## amorphous-phase InGaZnO4, O atom (bonded to 2 Ga and 1 Zn; 3.03 Å from the defect) at an O vacancy holding one H (charge +1; as H on metal; the missing O was bonded to 1 Ga and 3 Zn; nearest metals Zn at 1.8 Å, Zn at 1.9 Å, Zn at 2.6 Å, Ga at 3.0 Å and In at 3.4 Å)
HSE06 on r²SCAN geometries results
remark: such values missed their lab check; a learned potential made the glass; the sign means little, as η is near 1
oxygen-17 quadrupolar coupling C_Q: 4.67 MHz

## monoclinic ZrO2 (P21/c), Ge_Zr, spin magnetic moments of 0 and 1 μB in charge states 0 and -1, respectively
HSE06 results
remark: one charge is never the lowest (negative U); from an extrapolated curve; such values missed their lab check
E_rel (q = -1, from the q = 0 geometry): 1.67 eV
mean number of phonons emitted (Huang–Rhys factor) on relaxing in charge state -1 from the charge 0 geometry: 52

## CH2CH(ads) → CH2(ads) + CH(ads) on Mo5Si3(110) with Si termination
rev-vdW-DF2 results
remark: not checked against measurements
ΔE_rxn (species adsorbed separately): -0.05 eV

## gas-phase ion-pair formation e⁻ + MoO2Cl(NEtMe) → MoO2(NEtMe)⁺ + Cl⁻ + e⁻
B2GP-PLYP-D3(BJ)//ωB97X-D3(BJ) results
remark: not checked against measurements
minimum energy thermochemically required for the reaction at 0 K: 8.58 eV

## the intermediate in the aqueous cleavage of the Si-Si bond of SiH(SiH3)2-SiH3 (a cluster model of silicon) by H2F3⁻, 3 further explicit waters, etchant at 1 mol/L, associative path; at this point: adduct
B3LYP-D4/C-PCM results
length of the Si–Si bond to the leaving group: 2.466 Å
internuclear separation R(Si–F) of the new bond: 1.954 Å
angle between the newly formed bond and the leaving-group bond: 176 degrees

## F on O's site in amorphous In-Ga-Zn oxide (In:Ga:Zn = 3:2:1), at an O site originally bonded to Ga at 1.84 Å, In at 2.08 Å, In at 2.11 Å
DD-PBE0 results
remark: a learned potential made the glass; not checked against measurements; one site in one model; includes a lasting rearrangement of the glass
(+/-) thermodynamic transition level below the conduction band edge: -0.66 eV

## Ge (Fd-3m), fully relaxed (111)[-1-12] shear deformation
r2SCAN results
G (small strain): 46 GPa

## 3L MoSe2 (AbA/BcB/AbA), site letters run upward, anions uppercase, external field D/ε0 measured along the upward normal, nuclei fixed, step = V_above − V_below in vacuum once the external field's own potential is taken out
LDA results
remark: not checked against measurements
electrostatic potential jump at a displacement field of -2 V/nm: -3379.1 mV
electrostatic potential jump at a displacement field of -1 V/nm: -1692.7 mV
electrostatic potential jump at a displacement field of -0.4 V/nm: -677.1 mV
electrostatic potential jump at a displacement field of 0 V/nm: 0.0 mV
electrostatic potential jump at a displacement field of 0.4 V/nm: 677.1 mV
electrostatic potential jump at a displacement field of 1 V/nm: 1692.7 mV

## gas-phase dissociation CH2(SiMe3)2⁺ → (CH3)3SiCHSi(CH3)3 + H⁺, parent molecule: bis(trimethylsilyl)methane
ωB97M-V//ωB97X-D3(BJ) results
remark: not checked against measurements
E_diss at 0 K: 8.92 eV

## gas-phase dissociative ionization e⁻ + NEtMe2 → CH2NMe2 + CH3⁺ + 2 e⁻, parent molecule: ethyldimethylamine
B2GP-PLYP-D3(BJ)//ωB97X-D3(BJ) results
remark: this method's mean absolute error is over its lab check's limit
minimum energy thermochemically required for the reaction at 0 K: 13.07 eV

## GaAs (F-43m), ordered alloy formed by replacing 1 out of every 8 Ga atoms with Sc, electrically neutral F-43m cell of Ga7ScAs8, tensile test along [111], fully relaxed apart from the imposed strain
r2SCAN results
lateral strain ε_lat normal to the plane containing the load axis and [1-10] at 14.1% longitudinal tensile strain: -2.2 %
lateral strain ε_lat normal to the plane containing the load axis and [1-10] at 15% longitudinal tensile strain: -2.3 %
lateral strain ε_lat normal to the plane containing the load axis and [1-10] at 15.6% longitudinal tensile strain: -2.3 %
lateral strain ε_lat normal to the plane containing the load axis and [1-10] at 16.2% longitudinal tensile strain: -2.3 %
lateral strain ε_lat normal to the plane containing the load axis and [1-10] at 17.5% longitudinal tensile strain: -2.3 %

## forward reaction of the aqueous equilibrium HCl + [Al(OH)3(NH2)]⁻ ⇌ NH3 + [AlCl(OH)3]⁻, solutes in molecular (undissociated) form, 1 M in pure water, implicit solvation only
r²SCAN-D4/SMD//B3LYP-D4 results
remark: checked against only a few measurements
Gibbs free energy of reaction at 25 °C: -128.2 kJ mol⁻¹

## the aqueous equilibrium [Cd(H2O)7]²⁺ ⇌ [Cd(OH)(H2O)5]⁺ + H2O + H⁺
LC-ωPBE-D3(BJ)/SMD//B3LYP-D4 with no outer waters and a literature proton hydration energy results
remark: the same calculation in ωB97M-V/SMD missed its lab check; the method's mean absolute error on like measurements is 4.1 log units
pKa (25 °C): 9.5

## RuGa (Pm-3m), slip by [001] on (110)
r2SCAN results
remark: not checked against measurements; this method probably overstates the magnetism
unstable stacking fault energy γ_usf with relaxation only normal to the slip plane: 724 mJ/m²
position of the unstable stacking fault as a fraction of the slip vector (normal relaxation only): 0.5
theoretical shear strength from the maximum slope of the γ-surface slip path, with relaxation only perpendicular to the slip plane: 10.15 GPa

## an extra Ru atom in amorphous Al2SiO5, charge +2, Fermi level at mid-gap, mean over cells' lowest sites
PBEsol on r²SCAN geometries results
remark: not checked against measurements; a learned potential made the glass; this method may prefer other sites
solution energy with respect to elemental bulk Ru: 4.99 eV
solution energy relative to a free Ru atom: -2.77 eV

## α-cristobalite SiO2(101) with 4.9 Q3 silanols (single Si-OH) per nm², reaction O-Mo(NtBu)2(NMe2)* + H → O-Mo(NtBu)2* + HNMe2 (ligand's removal by a hydrogen atom; following O-H* + Mo(NtBu)2(NMe2)2 → O-Mo(NtBu)2(NMe2)* + HNMe2; the grafted Mo is bonded to one O of the surface), 1.63 nm² slab cell
ωB97M-V//r²SCAN+rVV10 results
remark: not checked against measurements; the surface has already gained unpaired spins
E_a from the adsorbed state: 0.31 eV

## 4H-SiC (P63mc), Ir_i, total magnetic moment 1 μB for q = +2 and 0 μB for q = +1, metastable configuration at q = +1
r2SCAN results
remark: one charge is never the lowest (negative U); a lower electronic state was found; such barriers missed their lab check, and real ones can be far lower
classical h⁺ capture barrier (CCD curve crossing, q_initial = +1): 0.20 eV
Marcus barrier for hole capture in charge state +1: 0.13 eV

## BCl3 on GaN(0001) with 75% of top Ga sites capped by OH and 25% by H2O, coverage 0.95 × 10¹⁴ cm⁻², molecular state
RPBE-D3//r²SCAN+rVV10 results
remark: not checked against measurements; the slab has an unscreened polarization field; the surface is metastable, as it has a lower form; at best metastable, as a reacted form is lower in r2SCAN+rVV10; a bond of the surface opens
adsorption energy, defined as E(adsorbate/surface) − E(surface) − E(free adsorbate): -1.16 eV

## second transition state in the aqueous cleavage of the Sn-O bond of Sn(OH)3-OGa(OH)2(H2O) (a cluster model of an oxide of In, Ga, Zn or Sn, such as IGZO or ITO) by HF2⁻, 3 further explicit waters, etchant at 1 mol/L, a path on which the metal first binds the new group; at this point: Sn-O breaks
B3LYP-D4/C-PCM results
Sn–O_LG distance (LG: leaving group): 3.071 Å
magnitude of the imaginary frequency ν‡: 91 cm^-1

## Au (Fm-3m), H–vacancy complex, H adjacent to 3 Au
RPBE on rescaled r²SCAN geometries results
ZPE-uncorrected E_bind(H_i–vacancy) with attraction taken as positive: 0.31 eV
vacancy trap binding energy for the hydrogen interstitial (attraction positive, r2SCAN ZPVE included): 0.29 eV

## rhombohedral Sb2Te3, F_i
r²SCAN+rVV10 results
shortest F–Sb bond length, q = -1: 2.04 Å

## Cd2PdLa (Cmcm), at the r2SCAN equilibrium geometry, lattice constants ordered a < c < b
r²SCAN + Boltzmann transport with a constant mean free path results
remark: not checked against measurements
three-axis average of the transverse orbital MR at a field-mean free path product of 100 T nm: 2.8 %
three-axis average of the transverse orbital MR at a field-mean free path product of 1000 T nm: 71 %
longitudinal orbital magnetoresistance Δρ/ρ at Bℓ = 100 T nm, averaged over three axes: 1.3 %
longitudinal orbital magnetoresistance Δρ/ρ at Bℓ = 1000 T nm, averaged over three axes: 24 %

## Si2N2O (Cmc21), Al on Si's site next to interstitial H, charge 0
r2SCAN results
remark: such values missed their lab check
initial-state chemical shift of the oxygen 1s binding energy for one atom 3.5 Å from the centre of the defect, referenced to the perfect lattice: 0.49 eV
initial-state chemical shift of the nitrogen 1s binding energy for one atom 3.6 Å from the centre of the defect, referenced to the perfect lattice: 0.23 eV
initial-state chemical shift of the silicon 2p binding energy for one atom 3.7 Å from the centre of the defect, referenced to the perfect lattice: -0.36 eV
initial-state chemical shift of the silicon 2p binding energy for one atom 4.1 Å from the centre of the defect, referenced to the perfect lattice: -0.27 eV

## amorphous In-Ga-Zn oxide (In:Ga:Zn = 4:1:1), In atom (bonded to 6 O at 2.06 to 2.52 Å), defect-free, quenched sample 2
HSE06 on r²SCAN geometries results
remark: such values missed their lab check, which had only other elements; a learned potential made the glass; the sign means little, as η is near 1
¹¹⁵In nuclear quadrupole coupling constant (C_Q): 329 MHz